Calculated properties

Within HSE06, Ag2In2Te3Se (Pc) is found to have a crystallographic density Dx of 5.763 g/cm³, an average nearest-neighbour interatomic distance of 2.703 angstrom, a length of lattice vector a of 7.387 angstrom, a lattice constant b of 7.811 angstrom, a unit-cell edge length c of 11.64 angstrom and an angle between the a and c axes of the conventional cell of 128.9 °.

a LiBa2RuO6(110) slab (Fm-3m) (5.6 Å thick film) was studied in GGA-PBEsol, where its total magnetic moment per atom equals 0.10 μB per atom.

Within r2SCAN+SOC, SrRuGe3 (P63/mmc) is found to have a DOS within ~0.4 eV of EF of 0.359 states/eV per atom.

Ti5C2N3 (Immm) was studied in GGA-PBEsol, where its Debye temperature from elastic constants equals 973.7 K.

A Ta atom occupying a U lattice site (Ta_{U}) in UNCl (P4/nmm) (1/8 substitution) was studied in PBEsol+SOC (remark: doubtful), where its DOS within ~0.4 eV of EF equals 1.461 states/eV per atom, its net spin magnetization integrated over the cell equals 11.2 Bohr magnetons, its largest on-site spin moment equals 1.561 Bohr magnetons and its maximum absolute site-resolved orbital moment m_orb equals 1.782 Bohr magnetons.

an Al5NAs4(010) slab (Cm) (3.8 Å thick film) was studied in r2SCAN+D4, where its EA equals 3.41 eV.

Within rVV10, Bi2Sb2Se3Te3 (P2/m) is found to have a K0 of 35 GPa.

Within vdW-DF-cx, an Ag2B2SSe3(100) slab (C2) (4.5 Å thick film) is found to have an ionisation energy of 5.31 eV.